Simulation summary

A two-dimensional structure of TaS2 (R-3m, rhombohedral) (2 layers) was studied in PBE+D3(BJ), where its energy of cleavage equals 0.6 J m⁻².

Y2Sc2InN5 (R3m) was studied in r²SCAN, where its a-axis length equals 3.336 Å and its c-axis length equals 40.36 Å.

I3ClF12 (Cm, monoclinic) was studied in rev-vdW-DF2, where its cell volume per atom equals 17 A^3/atom.

A two-dimensional structure of W2Se3S (Cm, monoclinic) (1 layer) was studied in r²SCAN+D3(BJ), where its average nearest-neighbor distance equals 2.466 Å, its thickness excluding van der Waals radii equals 3.420 Å, its a-axis length equals 6.533 Å and its b lattice parameter equals 11.32 Å.

Within GGA-PBEsol, the Fe_Pd defect in PdCd3 (Pm-3m, cubic) (1 in 8) is found to have a substitutional energy of 2.0 eV.

CdZnO2 (R3m, rhombohedral) was studied in SevenNet-l3i5 (machine-learned potential), where its cell volume per atom equals 15 A^3/atom.

Within r²SCAN, Ta8NbWC10 (P2/m) is found to have a cell volume per atom of 11 A^3/atom.

InBi (F-43m) was studied in revPBE (remark: doubtful), where its mean density of states in a window of roughly ±0.2 eV centred on EF equals 0.076 states/eV per atom.